Compound  Space group  Functional  Result
CdNa2S2Se2Sn  C2, monoclinic  r²SCAN+rVV10  occupied Se 4p band centre relative to the VBM -1.52 eV; per-atom electron population of the occupied S(3p) states 4.9; occupied S 3p band centre relative to the VBM -1.89 eV
FeO6V2  C2/c, monoclinic  r²SCAN+U  mean atomic spin moment of iron including its induced spin density 4 Bohr magnetons
CaO6RhTe  P-31c, trigonal  DFT-r2SCAN  Rh magnetic moment 0.51 Bohr magnetons
Ba8Sr2Ca  C2/m  DFT-r2SCAN  electric field gradient V_zz at Sr -0.76 ×10²¹ V/m²; Sr-site field-gradient asymmetry parameter 0.67; magnitude of C_Q(Sr) 5.57 MHz; highest ν_NQR(Sr) 0.895 MHz; electric field gradient V_zz at Ca -0.30 ×10²¹ V/m²; Ca-site field-gradient asymmetry parameter 0.67
Ga4Ir5Ni  P4/mmm, tetragonal  DFT-r2SCAN  electric field gradient V_zz at Ni -3.16 ×10²¹ V/m²; Ni-site field-gradient asymmetry parameter 0.00; magnitude of C_Q(Ni) 12.4 MHz; highest ν_NQR(Ni) 6.19 MHz
Np2Rb3ScTe6  C2/m, monoclinic  r²SCAN+rVV10  300 K effective density of valence-band states N_V 9.4e+18 per cm³; valence-band separation E_v1 − E_v2 within the VBM spin channel 0.12 eV; E_VBM − E_VBM(opposite spin) 0.87 eV
Sr5Ca3Mn6Fe2O24  Pm  r²SCAN+U  average Bader volume of Sr 14.5 Å³; average Bader volume of Ca 11.3 Å³; average Bader volume of Mn 6.6 Å³; average Bader volume of Fe 6.6 Å³; average Bader volume of O 11.5 Å³
AgAsGe2S6  C2/c, monoclinic  r²SCAN shifted to the HSE06 gap  refractive index for 589 nm light polarised at an angle of 24° to the a-axis 2.93; n (E ∥ b, λ = 589 nm) 2.94; principal index of refraction at λ = 589 nm with vibration direction 44° from c 3.44